Calculated properties

Task: estimate the r2SCAN result for monoclinic In₂Pb₂S₅ [C2/m].
Answer: high-frequency relative permittivity 8.81, frequency of the lowest-lying optical mode -44 cm-1, highest Γ-point phonon frequency including LO–TO splitting 293 cm-1, refractive index for light polarised along the slowest principal axis 3.09 and average Born effective charge of In 3.87 e